- initially bare rutile TiO2(110), after replacing 5.2 O per nm² by S, 1.15 nm² surface cell: HSE06//r2SCAN+rVV10 (remark: sensitive to the slab's thickness) E_HOMO of the slab's top half (vs. vacuum level) -7.38 eV, CBM of the slab's upper half vs. vacuum -5.19 eV
- (10-10) surface of GaN, capped with one NH2 per top-layer Ga and one H per top-layer N, in which 4.1 NH2 per nm² have been replaced by F, 0.99 nm² surface cell: HSE06//r2SCAN+rVV10 E_HOMO of the slab's top half (vs. vacuum level) -7.30 eV, CBM of the slab's upper half vs. vacuum -3.69 eV
- Ge(100)(2×1)-H (one H atop each dimer atom) with 6.3 Cl per nm² substituted for H, 1.28 nm² surface cell: HSE06//r2SCAN+rVV10 (remark: r2SCAN+rVV10 missed its lab check on level shifts) E_HOMO of the slab's top half (vs. vacuum level) -6.66 eV, CBM of the slab's upper half vs. vacuum -4.92 eV
- 4H-SiC(0001) (top Si atoms each bonded to one H) after replacing 9.2 H/nm² with I, 0.98 nm² surface cell: HSE06//r2SCAN+rVV10 (remark: a rebuilt layer, which a real surface needn't reach; on the hexagonally stacked one of this polytype's two terraces; r2SCAN+rVV10 missed its lab check on level shifts) E_HOMO of the slab's top half (vs. vacuum level) -5.90 eV, CBM of the slab's upper half vs. vacuum -4.62 eV
- initially bare tetragonal SrTiO3(001), SrO-ended, after replacing 7.4 O per nm² by S, 1.21 nm² surface cell: HSE06//r2SCAN+rVV10 (remark: a rebuilt layer, which a real surface needn't reach) E_HOMO of the slab's top half (vs. vacuum level) -5.58 eV, CBM of the slab's upper half vs. vacuum -3.52 eV
- initially bare rutile GeO2(110), after replacing 0.9 O per nm² by 2 F each, 1.07 nm² cell: HSE06//r2SCAN+rVV10 (remark: sensitive to the slab's thickness) E_HOMO of the slab's top half (vs. vacuum level) -9.40 eV, CBM of the slab's upper half vs. vacuum -5.85 eV
- initially bare rutile SnO2(110), after replacing 3.1 O per nm² by S, 1.29 nm² cell: r2SCAN+rVV10 (remark: sensitive to the slab's thickness) E_HOMO of the slab's top half (vs. vacuum level) -6.98 eV, CBM of the slab's upper half vs. vacuum -5.56 eV
- amorphous Si2N2O with 1.7 NH2, 3.4 OH and 3.4 NH per nm², after replacing 3.4 OH per nm² by Br, 1.18 nm² surface cell: r2SCAN+rVV10 (remark: one patch of a glass that a learned potential made; the starting surface has a lower form) E_HOMO of the slab's top half (vs. vacuum level) -6.17 eV, CBM of the slab's upper half vs. vacuum -1.14 eV
- F/InP(110) with 20.4 F atoms nm⁻² adsorbed on the originally clean surface, 1.47 nm² surface cell: r2SCAN+rVV10 (remark: a rebuilt layer, which a real surface needn't reach; this method missed its lab check on level shifts) E_HOMO of the slab's top half (vs. vacuum level) -6.95 eV, CBM of the slab's upper half vs. vacuum -5.02 eV
- Si(111):OH (1 ML OH on the top Si atoms) after substitution of 2.6 OH nm⁻² by F, 1.15 nm² surface cell: HSE06//r2SCAN+rVV10 (remark: r2SCAN+rVV10 missed its lab check on level shifts) E_HOMO of the slab's top half (vs. vacuum level) -5.34 eV, CBM of the slab's upper half vs. vacuum -3.79 eV
- initially bare α-Al2O3(1-102), after replacing 4.1 O per nm² by S, 1.22 nm² surface cell: r2SCAN+rVV10 E_HOMO of the slab's top half (vs. vacuum level) -6.85 eV, CBM of the slab's upper half vs. vacuum -2.80 eV
- initially clean amorphous HfO2 after adsorption of 7.5 HCl/nm², 1.20 nm² surface cell: HSE06//r2SCAN+rVV10 (remark: a rebuilt layer, which a real surface needn't reach; one patch of a glass that a learned potential made) E_HOMO of the slab's top half (vs. vacuum level) -8.81 eV, CBM of the slab's upper half vs. vacuum -3.45 eV